Simulation summary

Compound, Symmetry, Case, Theory, Remark, Electron affinity [eV], experimental value
2H-WSSe, P63mc, "two-dimensional (2D) nanosheet, N = 2 layers", vdW-DF-cx, doubtful, 3.54, -
AgAlO2, Pna21, "(010) surface, 10.3 Å film", LAK, -, 4.83, -
(10-10)-oriented 6H-zinc monosulfide surface, P63mc, 4.4-Å-thick slab, DFT-PBE, -, 4.22, "ZnS (cubic, F-43m): electron affinity = 3.9 eV (298 K)"
PbBrI, R3m, "two-dimensional (2D) nanosheet, N = 3 layers", vdW-DF-cx, doubtful, 4.56, -
(100)-oriented ordered CdS0.6Te0.4 surface, I-4m2, 4.4-Å-thick slab, PBE+D4, -, 3.76, -
(110)-oriented ordered Si1.5Ge0.5C surface, C2221, 4.6-Å-thick slab, DFT-PBE, -, 4.18, -
(110)-oriented zinc-blende Si0.5Ge0.5 surface, F-43m, "hydrogen-terminated film, 3.9 Å thick", DFT-PBE, -, 2.88, -
H2Al2SO3, -, "neutral O vacancy (site 3 of 3) in a sheet, 32-atom cell", PBE+D3(BJ), doubtful, 1.05, -
Sc2AlN3, Immm, "(001) surface, 9.2 Å film", DFT-PBE, -, 2.38, -
orthorhombic tridymite (silicon(IV) oxide), C2221, "(110) face, 4.4-Å-thick slab", DFT-PBEsol, -, 2.89, SiO2 (amorphous): electron affinity = 0.9 eV (298 K)
(100)-oriented ZnMg2O3 surface, P21/m, 5.1-Å-thick slab, HSE06@PBE, -, 5.10, -
(001)-oriented scrutinyite-type tin(IV) oxide surface, -, 7.9-Å-thick slab, HSE06@PBE, -, 6.70, SnO2 (P42/mnm): electron affinity = 4.8 eV
(11-20)-oriented ordered Ge0.75Si0.25 surface, R3m, "hydrogen-terminated film, 7.9 Å thick", DFT-r2SCAN, -, 3.20, -
SnGeS3, P21/c, "sheet, 1 layer", rev-vdW-DF2, -, 4.03, -
(11-20)-oriented R8 elemental silicon surface, -, "hydrogen-terminated film, 7.1 Å thick", DFT-PBE, -, 3.48, -
chalcopyrite CuInS2, I-42d, "(110) surface, 3.9 Å film", DFT-PBE, -, 3.69, "CuInS2 (chalcopyrite, I-42d): electron affinity = 4.04 eV"
(0001)-oriented GaInO3 surface, R-3, 9.5-Å-thick slab, DFT-PBEsol, -, 4.63, -
(11-20)-oriented ordered Ga0.5Al0.5P surface, R3m, 5.8-Å-thick slab, HSE06@PBE, -, 4.89, -
O1-nickel(IV) oxide, -, "two-dimensional (2D) nanosheet, N = 3 layers", revPBE, -, 6.89, -
r-boron nitride, -, "two-dimensional (2D) nanosheet, N = 2 layers", HSE06@PBE, doubtful, 0.96, "BN (cubic, F-43m): electron affinity = -0.3 eV"
1T-stannic selenide, P-3m1, "two-dimensional (2D) nanosheet, N = 2 layers", PBE+D3(BJ), -, 5.27, SnSe2 (P-3m1): electron affinity = 5.18 eV (n-type)
W2SSe3, Pmn21, "sheet, 1 layer", PBE+D3(BJ), doubtful, 3.67, -
(0001)-oriented β-trigermanium tetranitride surface, -, 4.6-Å-thick slab, DFT-PBEsol, -, 5.67, -
(111)-oriented dicesium tin hexaiodide surface, Fm-3m, 7.0-Å-thick slab, DFT-PBEsol, -, 5.13, -